Computed values

Task: estimate the DFT-r2SCAN result for a Ga dangling bond (backed by three N) near the interface of SiO2 on the polar faces of Al0.25Ga0.75N (0.6 Å into the Al0.25Ga0.75N from interface 1, the metal face, (0001), of Al0.25Ga0.75N against SiO2, total charge 0, reaction: among the atoms of Ga• + H2O, a step that breaks Ga-O and O-H and forms Al-O, Ga-H, Ga-O and Ga-O) (remark: one path at one site in one model; a more direct path may be much lower; may include a change elsewhere in the stack; the reactants have a lower arrangement; the products have a lower arrangement; only H's modes are counted, with one too many at the saddle; not checked against measurements).
Answer: vibrational zero-point term in the forward activation barrier for ¹H -0.218 eV, ZPE correction to E$_a$,fwd with D in place of H -0.155 eV, ΔZPE of the reverse barrier with hydrogen -0.011 eV, ZPE(transition state) − ZPE(final state) for deuterium -0.007 eV, reaction-energy shift from zero-point motion for ¹H -0.208 eV and zero-point energy contribution to ΔE of reaction, with deuterium -0.147 eV

Task: estimate the LAK on r2SCAN geometries result for a Zn atom (bonded to 4 O; 3.52 Å from the defect) at interstitial H (charge +1; as a hydroxyl; nearest metals Zn at 2.4 Å, Ga at 2.5 Å, In at 2.7 Å, In at 2.7 Å and In at 3.0 Å) in amorphous In-Ga-Zn oxide (In:Ga:Zn = 5:1:6) (remark: such values missed their lab check; a learned potential made the glass; includes a lasting rearrangement of the glass).
Answer: ⁶⁷Zn quadrupole coupling constant (C_Q) 17.9 MHz

Task: estimate the DD-PBE0 on HSE06 geometries result for interstitial oxygen next to silicon substituting for hafnium (O$_\text{i}$–Si$_\text{Hf}$) in ordered Hf$_{0.5}$Zr$_{0.5}$O$_2$ in No. 7 (polar orthorhombic phase, Hf and Zr in alternate (001) planes, charge +1, spin 1/2, about C1 symmetry, nucleus: Zr with 7 O at 2.03 to 2.31 Å, 2.91 Å from the atom with the most spin) (remark: this charge is never the stable one; the isotropic part is numerically unsure by about 3 MHz; the isotropic part lacks core polarization).
Answer: isotropic component of the ⁹¹Zr hyperfine tensor -2.37 MHz

Q: What does DFT-r2SCAN give for an In atom (neighbours O at 2.16, 2.21, 2.23, 2.25 and 2.32 Å; H at 1.80 Å; nearest metal Zn at 2.98 Å; 1.8 Å from the defect) at interstitial H (charge -1; as H on metal; nearest metals In at 1.8 Å, In at 2.7 Å, Zn at 2.9 Å, In at 2.9 Å and Zn at 3.5 Å) in amorphous ternary oxide containing indium and zinc in a mole ratio of 1 to 1 (remark: such values missed their lab check, which had only other elements; a learned potential made the glass; the structure isn't a minimum in HSE06; usually not the lowest form at this charge; the sign means little, as η is near 1)?
A: The indium-115 quadrupolar coupling C_Q is 211 MHz and the electric-field-gradient (EFG) asymmetry η is 0.95.

Q: What does a mean-field microkinetic model on optB88-vdW//rev-vdW-DF2 (worse than guessing on published processes) give for thermal ALD of Ir on Ir(111) from Ir(cod)Cp, then H2O2 (doses: 10 Pa for 2 s then 100 Pa for 10 s, with 5 s purges, cod: 1,5-cyclooctadiene) (remark: this model missed its lab check; the model has no sink for the precursor's carbon, so any that stays limits growth; no sign that the precursor is stable; near this end, the outcome rests on a by-product's vapour pressure, which is very unsure)?
A: The ALD window upper limit (scan range 50–400 °C) is 325 °C.

Task: estimate the r2SCAN+rVV10 result for the reaction Al-N + NH3 → Al-NH2 + H-N of one molecule with one Al-N bond in Al$_3$O$_3$N in the amorphous state (at one 1.92 Å bond picked as typical, with the attacked Al bonded to 2 O and 2 N, and the leaving N to 4 Al at angles of 100°, 101° and 113° to the bond, with the molecule beside it, before it reacts) (remark: a learned potential made the glass; other bonds change too).
Answer: Bader charge on the attacked Al atom 2.44 e, partial charge (Bader) on the leaving N -2.38 e, partial charge (Bader) on the molecule's N -1.46 e and transferred-H Bader charge 0.40 e

Task: estimate the r2SCAN+rVV10 on r2SCAN geometries result for the recoil ejection of AlO from the surface of (111) surface of aluminum, initially bare, with 21.8 oxygen atoms added per square nanometer (kick along the outward normal to the group AlO as a whole with ligands that it shared with its neighbours, which has 4 Al-Al, 3 Al-O and 2 O-Al bonds to the surface and whose Al lies 0.66 Å below the highest atom, 0.83 nm² cell at 0 K) (remark: the same calculation in r2SCAN missed its lab check on differences between elements' cohesive energies).
Answer: energy to remove a neutral AlO fragment to infinity without any relaxation 13.74 eV

Q: What does TASK give for interstitial O near the interface of orthorhombic HfO2(100) on amorphous SiO2 (0.1 Å into the orthorhombic HfO2 from interface 1, bonded to 4 Hf at charge +1, bonded to 3 Hf at charge -2) (remark: one site in one model; a metastable level in HSE06; its depth differs with its charge; the same calculation in HSE06 missed its lab check)?
A: The position of the -1/-2 level above the valence-band top of orthorhombic HfO$_2$ is 1.23 eV.

Q: What does rev-vdW-DF2 give for cyclo[C(CH₃)(O)CHCCCH]_ad → CH₃C(O)CHCCCH_ad on the (100) surface of Rh (remark: not checked against measurements)?
A: The reaction energy at infinite separation of the adsorbed species is -0.67 eV.

Task: estimate the LAK on r2SCAN geometries result for an O atom (bonded to 1 Ga and 2 Zn; 2.98 Å from the defect) (the lower in coupling of 2 such) at an O vacancy with one H 4.0 Å away (charge -1; as H on metal; the missing O was bonded to 1 Ga and 2 Zn; the metals nearest to the vacant site are Zn at 1.4 Å, Zn at 1.7 Å, Ga at 2.1 Å, Ga at 3.1 Å and Zn at 3.2 Å) in amorphous ternary oxide containing gallium and zinc in a mole ratio of 1 to 2 (remark: such values missed their lab check; a learned potential made the glass; metals trap two of the electrons, and in HSE06 such forms are almost never as stable as charge +1).
Answer: electric quadrupole coupling constant C_Q of the O-17 nucleus -3.48 MHz

Task: estimate the RPBE//rev-vdW-DF2 result for CH$_3$ adsorbate on gamma-TiAl(110) (Al termination) precovered with Br at 7.3 nm⁻² (1.37 nm² cell) (remark: the same calculation in rev-vdW-DF2 missed its lab check on clean surfaces; the surface itself rearranges; an adsorbed state may be short-lived; the layer has a lower arrangement that the search missed; may include a further rebuilding of the surface).
Answer: chemisorption or physisorption energy (negative if bound) -1.68 eV

Q: What does PBEsol on HSE06 geometries give for F on O's site next to Ti on Ga's site in beta-Ga2O3 in C2/m (charge +1, spin 1/2, on the O site with 3 Ga at a mean 1.91 Å and the Ga site with 6 O at a mean 2.00 Å, about C1 symmetry, nucleus: Ga with 5 O at 1.91 to 2.00 Å, 3.25 Å from the atom with the most spin)?
A: The ⁶⁹Ga quadrupole coupling constant is 27.8 MHz and the atomic spin population (Voronoi partitioning) is 0.008 electrons.